| compound | case | functional | remark | quadrupole coupling C_Q of ¹⁷O [MHz] |
|---|---|---|---|---|
| glassy InGaZnO₄ | O atom (bonded to 1 In, 1 Ga and 2 Zn; 2.95 Å from the defect) at an O vacancy (charge 0; the missing O was bonded to 1 Ga and 2 Zn; nearest metals Zn at 1.8 Å, Zn at 2.4 Å, Ga at 3.5 Å, Zn at 3.6 Å and Zn at 3.6 Å) | LAK on r2SCAN geometries | such values missed their lab check; a learned potential made the glass; it may ionize in a larger cell; includes a lasting rearrangement of the glass | -2.28 |